{"compound": "Sc2BeB5 (scandium beryllium boride)", "space_group": "R-3m", "method": "PBE", "formation energy [eV/atom]": -0.6}
{"compound": "CaFeAs (calcium iron arsenide)", "space_group": "Pnma", "method": "r2SCAN", "formation energy [eV/atom]": -0.7}
{"compound": "TiFeRu4Ge2 (titanium iron ruthenium germanide)", "space_group": "I41/amd", "method": "r²SCAN+rVV10", "formation energy [eV/atom]": -0.5}
{"compound": "β-tin Ge", "space_group": "I41/amd", "method": "r²SCANh", "formation energy [eV/atom]": 0.4}
{"compound": "BaBe2N2 (barium beryllium nitride)", "space_group": "I4/mcm", "method": "PBE", "formation energy [eV/atom]": -1.0}
{"compound": "intermetallic NaBaBi", "space_group": "F-43m", "method": "r2SCAN", "formation energy [eV/atom]": -0.9}
{"compound": "intermetallic YPt2Sn", "space_group": "P63/mmc", "method": "r2SCAN", "formation energy [eV/atom]": -1.1}
{"compound": "YBe2Si2 (yttrium beryllium silicide)", "space_group": "I4/mmm", "method": "r2SCAN", "formation energy [eV/atom]": -0.3}
{"compound": "LiOH", "space_group": "R3m", "method": "r²SCAN+D4", "formation energy [eV/atom]": -1.6, "experiment": "LiOH (tetragonal, P4/nmm): formation enthalpy = -485 kJ/mol"}
{"compound": "CsRb3Hg2F4", "space_group": "P4mm", "method": "r2SCAN", "formation energy [eV/atom]": -2.2}
{"compound": "MgMn3Fe3SiP3", "space_group": "P-6m2", "method": "PBE", "formation energy [eV/atom]": -0.5}
{"compound": "Ba2CuZrO5 (barium copper zirconium oxide)", "space_group": "P4/mmm", "method": "PBEsol", "formation energy [eV/atom]": -2.6}